Simulation summary

crystal	space group	theory	formation energy from the elements [eV per atom]
La₂CsPS₂	R3̄m, rhombohedral	r²SCAN+rVV10	-2.07
NbB	Pnma, orthorhombic	DFT-r2SCAN	-0.85
V₂PtZnO₈	C2/m, monoclinic	r²SCAN+U	-1.83
Na6O2Te	Pbam	DFT-HSE06	-1.12
MgCdS2	P41212	DFT-HSE06	-1.15
Cs3VTe4	Pnma	DFT-PBEsol	-0.77
Zr₂Hf₂C₂O₂N	R3̄m, rhombohedral	DFT-r2SCAN	-2.08
Co2RhIr	R3m	DFT-r2SCAN	0.04
hexagonal GaInO₃	-	DFT-HSE06	-1.79
AcNaTeSe	R3m, rhombohedral	r²SCAN+rVV10	-1.82
ordered BeTe₀.₂₅Se₀.₇₅	Pmn2₁, orthorhombic	DFT-r2SCAN	-0.79
Tc₂₄Ti₂₂Sc₄Ba	P4/mmm, tetragonal	DFT-r2SCAN	-0.45